According to DFT (PBEsol), P42/nmc-phase ZrO<sub>2</sub> whose cation sites are 6.25% Y and whose O sites are 1.56% vacant, the vacancies compensating the dopant (film constrained in plane to the (111) net of the polar phase, biaxially strained by -3%, own lowest-energy orientation, alloy modeled by one Zr<sub>30</sub>Y<sub>2</sub>O<sub>63</sub> SQS) (remark: the same calculation in r2SCAN+rVV10 missed its lab check; the tetragonal cell is distorted, and is tetragonal only on average) has an energy relative to the polar Pca21 film of -45.4 meV per formula unit.

According to LAK on r2SCAN geometries, an O atom (bonded to 1 In, 1 Ga and 2 Zn; 3.31 Å from the defect) at interstitial H (charge -1; as H on metal; nearest metals In at 1.8 Å, In at 1.9 Å, Zn at 2.2 Å, Zn at 2.9 Å and Zn at 3.2 Å) in a-In–Ga–Zn–O with cation ratio In:Ga:Zn = 1:1:2 (remark: such values missed their lab check; a learned potential made the glass; usually not the lowest form at this charge; includes a lasting rearrangement of the glass; the sign means little, as η is near 1) has a quadrupole coupling C_Q of ¹⁷O of -2.73 MHz.

According to ωB97M-V//ωB97X-D3(BJ), formation of separated CF<sub>3</sub>SO<sub>2</sub>⁻ and OH from the weakly bound fragment complex CF<sub>3</sub>SO<sub>3</sub>H⁻ in the gas phase (parent molecule: trifluoromethanesulfonic acid) (remark: not checked against measurements) has a dissociation energy at 0 K of 1.93 eV.

At the HSE06 on r2SCAN geometries level, a Zn atom (bonded to 4 O; 3.90 Å from the defect) at an O vacancy (charge 0; the missing O was bonded to 2 In and 2 Zn; nearest metals In at 1.8 Å, In at 2.2 Å, Zn at 2.4 Å, Zn at 3.0 Å and Zn at 3.4 Å) in a-In–Ga–Zn–O with cation ratio In:Ga:Zn = 1:1:4 (remark: such values missed their lab check; a learned potential made the glass; it may ionize in a larger cell) shows a quadrupole coupling C_Q of ⁶⁷Zn of 19.5 MHz.

According to RPBE//r2SCAN+rVV10, the reaction O-SiMe3* + Si2Cl6 → O-Si(SiCl3)Cl2* + SiMe3Cl (inhibitor's displacement; following O-H* + SiMe3(NMe2) → O-SiMe3* + HNMe2; the grafted Si is bonded to one O of the surface; SiCl3 = trichlorosilyl) on α-cristobalite SiO2(101) with 4.9 single silanols per nm² (1.63 nm² cell) (remark: not checked against measurements) has an adsorption energy before reaction (negative if bound) of 0.51 eV, a reaction energy (from the separated reactants to the separated products) of 0.01 eV, a reaction energy (from the separated reactants to the adsorbed products, before desorption) of 0.26 eV and a desorption energy of the gaseous product of -0.25 eV.

According to r2SCAN+rVV10 on rescaled rev-vdW-DF2 geometries, the Ru_Pt defect 1.0 Å beneath the Si-terminated (011) surface of PtSi (axis convention b < a < c) (remark: the same calculation in rev-vdW-DF2 missed its lab check on pure metals) has a substitution energy (Ru taken from solid Ru, Pt returned to solid Pt) of 0.23 eV and a segregation energy (from the like site 4.0 Å deep, negative if this site is favored) of 0.46 eV.

At the HSE06 hybrid DFT level, interstitial H in amorphous In-Ga-Zn oxide (In:Ga:Zn = 3:1:1) (mean over samples) (remark: a learned potential made the glass; not checked against measurements; the RPA puts such levels lower in energy; some of its traps are shallow in r2SCAN, and may ionise in a larger cell) shows a transition level below conduction band (+1/-1, between each charge's most stable site) of -0.76 eV.

At the B3LYP-D4/C-PCM level, the first intermediate in the aqueous cleavage of the Ge-Ge bond of GeH(GeH3)F-GeH3 (a cluster model of germanium) by OH⁻ (3 further explicit waters, etchant at 1 mol/L, associative path; at this point: adduct) shows a Ge-Ge distance (bond to the leaving group) of 2.434 Å, a Ge-O distance (new bond) of 1.941 Å and an angle between the new bond and the bond to the leaving group of 100 degrees.

According to TASK on r2SCAN geometries, InAs (F-43m) with Te on 3.12% of the As sites (5.6×10²⁰ cm⁻³) (periodic array of neutral dopants, at the undoped r2SCAN+rVV10 lattice, no spin-orbit coupling) (remark: the same calculation in HSE06 missed its lab check) has a rise of the absorption edge (undoped host with as many electrons in rigid bands) of 1.381 eV, an optical effective mass (undoped host with as many electrons in rigid bands) of 0.263 m_e and a unscreened plasma energy (undoped host with as many electrons in rigid bands) of 1.71 eV.

At the CCSD(T)//ωB97X-D3(BJ) level, the silyl-transfer reaction InF<sub>3</sub> + SiH<sub>4</sub> → In(SiH<sub>3</sub>)F<sub>2</sub> + HF in the gas phase (remark: not checked against measurements) shows a reaction enthalpy at 298 K of -19.8 kJ/mol.

According to r2SCAN+rVV10, a Cl<sub>i</sub> center in 2H-MoTe<sub>2</sub> has a distance from the Cl atom to its nearest neighbour, Te (charge +1) of 2.32 Å and a distance from the Cl atom to its nearest neighbour, Te (charge -1) of 2.90 Å.

At the LDA on r2SCAN+rVV10 geometries level, a free-standing (010) slab of polar orthorhombic (Pca21) ZrO<sub>2</sub> with 4 cation layers (polar c axis, coverage of 2 H<sub>2</sub>O per 27 Å² on each face) (remark: the same calculation in r2SCAN+rVV10 missed its lab check; it may have no barrier to the lower form; only metastable) shows a surface energy (mean of both faces, relative to the crystal and free H2O at 0 K) of -0.46 J/m² and an energy change from the bare film (per H2O taken up, negative if favorable) of -1.980 eV.